orthorhombic NbVB2 (Amm2) was studied in DFT-PBEsol, where its formation energy equals -0.83 eV per atom. rhombohedral AgIrS2 (R-3m) was studied in LMBJ, where its CBM effective mass equals 0.37 m₀. Li2AlIrO4 (P2/m) was studied in DFT-PBEsol, where its volume equals 8.9 Å³/atom. Within PET-MAD-S 1.6 (machine-learned potential), LiZn2GaCd (I-4m2) is found to have a formation energy of -0.01 eV per atom. Within DD-r2SCANH, cubic Ti4Pt4SiGe3 (P-43m) is found to have a calculated E_gap of 1.38 eV. Within hybrid DFT (HSE06), tetragonal TiNbN (P4/nmm) is found to have a calculated E_gap of 0.00 eV. Within AM05, monoclinic KC2O2 (C2/m) (remark: doubtful: it includes the strain energy of another functional's geometry) is found to have a formation energy of -1.07 eV per atom. Hf3ZrCN3 (Immm) was studied in DFT-PBEsol, where its minimum optical phonon frequency ω_min at the Γ point (imaginary modes negative) equals 136.8 cm^-1, its electron-phonon coupling parameter equals 0.483 and its mean free path l_e of conduction electrons at 300 K equals 8.561 nm. rhombohedral In3Al4Sb7 (R3m) was studied in PET-OMat-S (machine-learned potential), where its formation energy equals -0.11 eV per atom. orthorhombic SrCd4Se2S3 (Immm) was studied in DFT (LDA) (remark: doubtful: the gap is so narrow that the bands may be crossed or inverted), where its calculated E_g (direct) equals 0.394 eV. monoclinic Zr2RuGe (P21/m) (lattice parameters set to Zr2CoGe values) was studied in DFT (r2SCAN), where its minimum optical phonon frequency ω_min at the Γ point (imaginary modes negative) equals 93.52 cm^-1. Within PBEsol+D3(BJ)-ATM, tetragonal RbKLi2Se2 (P4mm) is found to have a volume of 23.3 Å³/atom. Within HLE16, Ba4SbSe2Br (I4/mmm) is found to have a hole effective mass m_h* harmonically averaged over directions of 0.556 m₀. Within PET-OMAD-S (machine-learned potential), monoclinic In2GaAlP4 (Cm) is found to have a formation energy of -0.32 eV per atom. Within DFT (r2SCAN), hexagonal CsAcSe2 (P63/mmc) (remark: without LO-TO splitting) is found to have a top zone-centre optical mode of 167 cm^-1. monoclinic Ca2ZnCd3Ga2Al2 (C2) (sheared by +2.25% between the [001] and [010] axes) was studied in DFT (LDA), where its N(E) within ~0.2 eV of E_F equals 0.341 states/eV per atom.